DFT results

Task: estimate the r²SCAN result for B₃O₆Y (space group Ibam).
Answer: strongest IR peak position 1379 1/cm, intensity of the strongest IR band 2265 km/mol, sum of IR intensities 10054 km/mol and maximum polar-mode LO frequency ωLO 1544 1/cm

Task: estimate the r²SCAN result for Li8PbO6 (space group R-3).
Answer: strongest IR peak position 533 1/cm, intensity of the strongest IR band 2079 km/mol, sum of IR intensities 7995 km/mol and maximum polar-mode LO frequency ωLO 730 1/cm